Computed values

r2SCAN gives YMg14Si in Amm2 a mean Bader basin volume (Y) of 21.5 Å³, a mean Bader basin volume (Mg) of 18.7 Å³ and a mean Bader basin volume (Si) of 44.5 Å³.
r2SCAN+rVV10 gives triclinic C7H10AgN3O3 in P-1 a mean Bader basin volume (Ag) of 20.1 Å³, a mean Bader basin volume (C) of 9.4 Å³, a mean Bader basin volume (O) of 14.8 Å³, a mean Bader basin volume (N) of 10.0 Å³ and a mean Bader basin volume (H) of 5.3 Å³.
r2SCAN gives orthorhombic Au2SnSb in Pmmm a mean Bader basin volume (Au) of 24.7 Å³, a mean Bader basin volume (Sn) of 20.6 Å³ and a mean Bader basin volume (Sb) of 22.5 Å³.
r2SCAN gives rhombohedral La2Al3Ge in R-3m a mean Bader basin volume (La) of 23.2 Å³, a mean Bader basin volume (Al) of 19.8 Å³ and a mean Bader basin volume (Ge) of 26.9 Å³.
r2SCAN predicts that triclinic NiV3S6 in P-1 has a mean Bader basin volume (Ni) of 10.1 Å³, a mean Bader basin volume (V) of 9.1 Å³ and a mean Bader basin volume (S) of 21.6 Å³.
r2SCAN predicts that monoclinic Mg2NiGa2 in C2/m has a mean Bader basin volume (Mg) of 6.8 Å³, a mean Bader basin volume (Ni) of 20.3 Å³ and a mean Bader basin volume (Ga) of 25.7 Å³.
r2SCAN+rVV10 gives rhombohedral PtTe in R-3m a mean Bader basin volume (Pt) of 19.7 Å³ and a mean Bader basin volume (Te) of 26.1 Å³.
r2SCAN gives orthorhombic HfRhPdAu in Pmmm a mean Bader basin volume (Hf) of 12.2 Å³, a mean Bader basin volume (Rh) of 17.0 Å³, a mean Bader basin volume (Pd) of 16.3 Å³ and a mean Bader basin volume (Au) of 18.7 Å³.
r2SCAN gives NiRh2S4 in Imma a mean Bader basin volume (Ni) of 9.6 Å³, a mean Bader basin volume (Rh) of 15.9 Å³ and a mean Bader basin volume (S) of 18.0 Å³.
r2SCAN gives orthorhombic Cr2MnRuN in Amm2 a mean Bader basin volume (Cr) of 10.1 Å³, a mean Bader basin volume (Mn) of 10.2 Å³, a mean Bader basin volume (Ru) of 19.6 Å³ and a mean Bader basin volume (N) of 8.9 Å³.
r2SCAN+rVV10 predicts that monoclinic Cs2RbTl3Br6 in C2/m has a mean Bader basin volume (Cs) of 39.6 Å³, a mean Bader basin volume (Rb) of 29.9 Å³, a mean Bader basin volume (Tl) of 34.3 Å³ and a mean Bader basin volume (Br) of 43.8 Å³.
r2SCAN predicts that monoclinic Ni5Zn in C2/m has a mean Bader basin volume (Ni) of 10.9 Å³ and a mean Bader basin volume (Zn) of 10.6 Å³.
r2SCAN gives pseudo-hollandite TlCr5Se8 a mean Bader basin volume (Tl) of 31.5 Å³, a mean Bader basin volume (Cr) of 10.7 Å³ and a mean Bader basin volume (Se) of 27.4 Å³.
r2SCAN+U+rVV10 predicts that trigonal CsMo3Br3Cl4 in P-31c has a mean Bader basin volume (Cs) of 39.2 Å³, a mean Bader basin volume (Mo) of 13.3 Å³, a mean Bader basin volume (Br) of 39.4 Å³ and a mean Bader basin volume (Cl) of 27.0 Å³.
r2SCAN gives orthorhombic La2AuAl3 in Fmmm a mean Bader basin volume (La) of 23.8 Å³, a mean Bader basin volume (Au) of 34.0 Å³ and a mean Bader basin volume (Al) of 22.6 Å³.
r2SCAN predicts that monoclinic Li2HgP4O12 in P2_1/c has a mean Bader basin volume (Li) of 3.3 Å³, a mean Bader basin volume (Hg) of 18.4 Å³, a mean Bader basin volume (P) of 2.9 Å³ and a mean Bader basin volume (O) of 15.9 Å³.